First-principles data

crystal & symmetry & theory & N(E$_F$) with SOC [per eV per atom] \\
\hline
hexagonal EuCuBi & P6$_3$/mmc, #194 & r2SCAN+rVV10 & 0.32 \\
Ag5AuTe4 & #12 & r2SCAN+rVV10 & 0.33 \\
rhombohedral Ca$_4$PdAu$_2$ & R$\bar{3}$m, #166 & r²SCAN & 0.62 \\
orthorhombic Y$_6$Ir$_5$Ag & Immm, #71 & r²SCAN & 0.42 \\